HISS predicts that near-interfacial oxygen vacancy in the GeO$_{2}$/Ge(001) system (site in the amorphous GeO$_{2}$ film, 0.9 Å off interface 2, CN = 2 (Ge)) (remark: one site in one model; one charge is only metastable; the same calculation in HSE06 missed its lab check) has a transition level above valence band of Ge (+2/0) of -0.87 eV, a transition level above valence band of Ge (+1/0) of -1.78 eV, a transition level above valence band of Ge (0/-1) of 2.42 eV, a transition level above valence band of Ge (0/-2) of 1.70 eV and a transition level above valence band of Ge (-1/-2) of 0.97 eV.